DFT results

We ran r2SCAN on tetragonal TiMoN (No. 109) (under uniaxial strain of +2% in the [110] direction) and found that its calculated band gap is 0.00 eV.